| Crystal | Space group | Theory | Computed energy band gap [eV] | measured |
|---|---|---|---|---|
| Hf2Co | I4/mcm | TPSS | 0.00 | Hf2Co (E9_3, Fd-3m): band gap 0 eV (a metal, no gap) |